{"compound": "SiH2Cl2 adsorbed on the clean adatom–rest-atom reconstructed Ge(111)-(2×2) surface", "system": "coverage 0.60 per nm², reacted: split into SiH2Cl (on Ge) and Cl (on Ge), 1 Si-Cl bond opened", "method": "RPBE-D3//r²SCAN+rVV10", "remark": "the same calculation in r2SCAN+rVV10 missed its lab check; other products may be lower", "reactive adsorption energy from the gas (negative if exothermic) [eV]": -0.95}
{"compound": "MoO2Cl2 on GaN(10-10) capped by one F per surface Ga and one H per surface N", "system": "coverage 1.01 per nm², reacted: MoO2FCl2 (with F from the surface, on F and Ga)", "method": "HSE06-D3//r²SCAN+rVV10", "remark": "not checked against measurements; other products may be lower", "reactive adsorption energy from the gas (negative if exothermic) [eV]": -1.27}
{"compound": "Sn(NMe2)4 adsorbed on Si(100)-(2×1), with one F on each dimer atom", "system": "coverage 0.85 per nm², reacted: split into SnC6H18N3F (with F from the surface, unbound) and C2H6N (on Si), 1 Sn-N bond opened", "method": "r²SCAN+rVV10", "remark": "not checked against measurements; other products may be lower", "reactive adsorption energy from the gas (negative if exothermic) [eV]": -1.46}
{"compound": "iPrOH adsorbed on bare monoclinic HfO2(001)", "system": "coverage 0.95 per nm², reacted: split into C3H7O (on Hf) and H (on O), 1 O-H bond opened", "method": "r²SCAN+rVV10", "remark": "the surface is metastable, as it has a lower form; other products may be lower", "reactive adsorption energy from the gas (negative if exothermic) [eV]": -2.99}